| formula | symmetry | system | method | result |
|---|---|---|---|---|
| BiS2 | P21 | (001) surface, ending in Bi over S, from the bulk band edges | r2SCAN+rVV10 | electron affinity 3.96 eV |
| ordered Cd₀.₅Zn₀.₅Se | Cm | antisite Zn on the Cd sublattice, at (0, 0, 0) on Wyckoff site 2a, growth optimized to form this defect | r2SCAN+rVV10 with HSE06 band edges | formation energy with the Fermi level at midgap 0.02 eV |